compound  space group  case  method  remark  result
In-doped SiGe (F-43m, 7.3×10²⁰ cm⁻³, 3.12% of Si sites substituted)  -  ordered alloy, periodically repeated neutral dopants, lattice constants fixed at the undoped r2SCAN values, no SOC  TASK on r2SCAN geometries  the same calculation in HSE06 missed its lab check  computed doped-minus-undoped band gap difference using the host-like band edges -0.124 eV
monoclinic hafnia  -  Co-on-Hf substitution, charge -1, spin 2, about C1 symmetry, nucleus: O with 1 Co at 2.02 Å and 2 Hf at 2.02 to 2.03 Å, 2.02 Å from the atom with the most spin  r2SCAN on HSE06 geometries  -  quadrupolar coupling constant χ of oxygen-17 -1.86 MHz; N↑ − N↓ in the atom's Voronoi cell 0.154 electrons
gaseous MoH(OB(OSiH3)2)Cp2  -  -  ωB97X-D3(BJ)  -  dipole moment 5.16 D
N-decorated O vacancy near the interface of amorphous Al₂O₃ on amorphous InGaZnO₄  -  a-InGaZnO₄ side of interface 1, d = 0.2 Å  HISS  one site in one model; not checked against measurements  energy required to remove the N atom to a free neutral atom at fixed defect charge +1 3.40 eV; energy required to remove the N atom to a free neutral atom at fixed defect charge 0 3.69 eV; energy released on binding a free N atom, with the Fermi level at the conduction-band minimum of amorphous InGaZnO₄ 4.34 eV
amorphous Ta₂O₅ with 4.7 OH/nm²  -  band of the Ta-O stretch of OH bonded to Ta (mixed with the bend of OH bonded to Ta; the lower in wavenumber of 2 such; one mode per cell), slab model with a cell area of 1.3 nm²  GGA-PBEsol  not checked against measurements; one small patch, and a learned potential made the glass; less sure, as it couples to atoms that were held; rough, from few k-points  absolute IR intensity A per cell (E ∥ surface, both directions summed) 30 km/mol
bare TiN (100) substrate  -  surface Ti atom (bonded to 5 N, and to Cl of the adsorbate; 0.1 Å below the adsorbate-free surface's top heavy atom; one of 3 alike) beside intact adsorbed SiHCl3, at a coverage of 0.86/nm²  RPBE ΔSCF on r2SCAN+rVV10 geometries  its lab check passed, but had no case like this; at best metastable, as a reacted form is lower  titanium 2p3/2 core-electron binding energy shift (ΔCEBE) from the same level in the substrate -0.01 eV
anatase titania  I4₁/amd  Li-on-Ti substitution  r2SCAN with HSE06 band edges  the host's gap is unsure; the carriers probably lie mostly on the host's atoms  E(2+/+) - E_VBM 0.75 eV; E_CBM - E(2+/+) 2.88 eV; E(+/0) - E_VBM 1.16 eV; donor ionization energy (+/0) 2.48 eV
first transition state in the aqueous cleavage of the Si-Si bond of SiH(OH)-SiH2 in the ring SiH(OH)(SiH2)4 (a cluster model of amorphous silicon) by HF2⁻  -  3 further explicit waters, etchant at 1 mol/L, associative path; at this point: Si-F forms  B3LYP-D4/C-PCM  -  Si-Si bond distance (bond to the leaving group) 2.355 Å; magnitude of the imaginary vibrational frequency 114 cm-1; length of the partially formed Si-F bond 2.133 Å; attack angle relative to the bond to the leaving group 88 degrees
siloxane-bridged α-quartz SiO₂(0001) with 2.8 HCl/nm² adsorbed on the bare surface  -  removal of one surface atom as H2O(g), in-plane supercell area: 1.44 nm2  r2SCAN+rVV10  not checked against measurements; a rebuilt layer, which a real surface needn't reach; an upper bound  E_rem, lowest value among the sites found, any ligands sourced from the surface 1.63 eV
one H atom captured by and sitting in an O vacancy of amorphous InGaZnO₄  -  H bound to Zn/In at 1.90/1.91 Å, q = +1, no O closer to H than the one at 2.70 Å  r²SCAN  a learned potential made the glass; this method's wavenumbers just missed their lab check  highest harmonic wavenumber of H 1209 cm-1; H Bader charge -0.45 e
rhombohedral LAO  -  aluminum–oxygen divacancy, lowest formation energy configuration for each q  r²SCAN  rough, as the host's stress is far from linear; not checked against measurements  min eig(Pij), elastic dipole tensor, q = -1, EF − E_VBM = 0 (positive for expansion) 1.0 eV; P2 (principal elastic dipole components ordered P1 ≤ P2 ≤ P3, positive = expansive), q = -1, EF = E_VBM 4.6 eV; most positive principal value of the elastic dipole tensor for charge state -1, Fermi level pinned at the VBM (positive for an expansive defect) 7.7 eV
Mg+Mo co-substituted ZrO₂ with the tetragonal P42/nmc structure (cation-site fractions: 3.12% Mg, 3.12% Mo)  -  zero pressure, one Zr₃₀MgMoO₆₄ SQS  DFT-LDA  not checked against measurements  direction-averaged optical permittivity 5.61
Ti2InN  P63/mmc  r2SCAN structure  PBEsol + Boltzmann transport with a constant relaxation time  the same calculation in r2SCAN missed its lab check on Hall coefficients for a constant mean free path  295 K ordinary Hall coeff. (low field, B along a, − for electrons, + for holes) -10.8 ×10⁻¹⁰ m³/C; RH (ordinary, B → 0, B ∥ c, T = 295 K, negative if electron-like) -9.58 ×10⁻¹⁰ m³/C; orientationally averaged weak-field ordinary Hall coefficient at 295 K -10.4 ×10⁻¹⁰ m³/C
gaseous TeCl2  -  name: tellurium dichloride  ωB97M-V without VV10//ωB97X-D3(BJ)  -  dipole moment 1.89 D
*SiClCH₃ → *SiCH₃ + *Cl on CoSi₂(111) (Si-terminated)  -  -  harmonic transition-state theory on rev-vdW-DF2  this method missed its lab check on barriers  base-10 logarithm of the forward reaction rate constant in s⁻¹ at 200 °C 5.1; base-10 logarithm of the forward reaction rate constant in s⁻¹ at 300 °C 6.4; base-10 logarithm of the forward reaction rate constant in s⁻¹ at 400 °C 7.3; log10(k_rev/s⁻¹) at 300 °C, per site at unit coverages 6.4
gas-phase reaction Se(NiPr2)2 → Se(NHiPr)(NiPr2) + propene  -  -  transition-state theory on CCSD(T)//PBE0-D3(BJ)  not checked against measurements  log10 of the first-order rate coefficient at the high-pressure limit, in s⁻¹, at 200 °C -16.4; log10 of the first-order rate coefficient at the high-pressure limit, in s⁻¹, at 300 °C -11.3; log10 of the first-order rate coefficient at the high-pressure limit, in s⁻¹, at 400 °C -7.6
Ag  Fm-3m  Au migration by the vacancy mechanism, path: the lowest for long-range travel, on Ag's site, paired with a vacancy of Ag  RPBE  a rival form or path lies close; the same calculation in PBEsol missed its lab check  migration volume (positive if pressure raises the barrier) 4.4 Å^3; dE_m/dε for in-plane biaxial strain, (111) plane (ε > 0 in tension, min. over orientations) -25 meV/%; strain derivative of the migration barrier for biaxial strain in the (111) plane (tensile positive), maximum over orientations -21 meV/%; smallest signed change in migration barrier per unit tensile strain over all orientations, uniaxial stress along [100] -46 meV/%; maximum strain derivative of the migration barrier over orientations, uniaxial stress along [100] (tensile strain positive) 18 meV/%
reaction 8/7 MoSi2(s) + MoBr4(g) → 3/7 Mo5Si3(s) + SiBr4(g)  -  -  optB88-vdW//rev-vdW-DF2  this method missed its lab check, putting depositions too far uphill  ΔE_rxn (electronic) -1.63 eV; reaction Gibbs energy at 200 °C with all gaseous species at partial pressures of 1 bar -1.49 eV; reaction Gibbs energy at 300 °C with all gaseous species at partial pressures of 1 bar -1.46 eV; reaction Gibbs energy at 400 °C with all gaseous species at partial pressures of 1 bar -1.43 eV
Nb₅Sb₄  I4/m  r2SCAN lattice parameters and atomic positions  r2SCAN with spin–orbit coupling  -  a-axis ρ₀λ figure of merit in the constant-mean-free-path approximation 30.4 ×10⁻¹⁶ Ω m²; ρλ along the c axis at constant λ 20.8 ×10⁻¹⁶ Ω m²; ρ·λ (constant-MFP model, with ρ taken as 3/Tr σ) 26.4 ×10⁻¹⁶ Ω m²
the reaction SiI2OCH(CH3)2* → CH3CH(CH3)O* + SiI2* on Si-terminated C54-TiSi2(111)  -  -  r2SCAN+rVV10//rev-vdW-DF2  the same calculation in rev-vdW-DF2 missed its lab check  barrier height from the adsorbed reactant to the transition state 0.58 eV
(110) MgF₂  -  reaction Mg* + 2 F* + 2 HNMe2(g) → Mg vacancy + Mg(NMe2)2(g) + 2 HF(g) at a top Mg atom (originally bonded to 5 F), in-plane supercell area: 1.58 nm2  rev-vdW-DF2//r2SCAN+rVV10  r2SCAN+rVV10 missed its lab check on which materials etch  overall energy of reaction per atom etched 8.24 eV
CHCHCHCHCCC adsorbed on Mo(110)  -  -  r2SCAN+rVV10//rev-vdW-DF2  the same calculation in rev-vdW-DF2 missed its lab check  ΔE_form (ref. CH₄(g) and H₂(g)) 6.36 eV
bare W(110)  -  surface W atom (bonded to 10 W, and to Cl of the adsorbate; level with the adsorbate-free surface's top heavy atom; one of 2 alike) beside the adsorbed product of the step HfCl4 → HfCl3* + Cl*, coverage 0.88 per nm²  r2SCAN ΔSCF on r2SCAN+rVV10 geometries  its lab check passed, but had no case like this; the product may have lower forms  binding energy Eb of the tungsten 4f7/2 level with respect to the Fermi energy after calibration to one experimental line 31.23 eV; tungsten 4f7/2 core-electron binding energy shift (ΔCEBE) from the same level in the substrate -0.16 eV; W 4f7/2 core-level shift excluding final-state screening, relative to the same line of the substrate 0.03 eV; screening component of the substrate-referenced tungsten 4f7/2 binding-energy shift -0.19 eV
transition state for the abstraction channel leading to SiCl₃ + CH₃Cl in the gas-phase reaction of SiCl₄ with CH₃  -  doublet pathway  ωB97X-D3(BJ)  -  length of the breaking Si–Cl bond 2.39 Å; bond order (Mayer) of the Si–Cl bond undergoing cleavage 0.70; r_C–Cl (forming bond) 1.95 Å; Mayer bond index for the forming C-Cl bond 0.65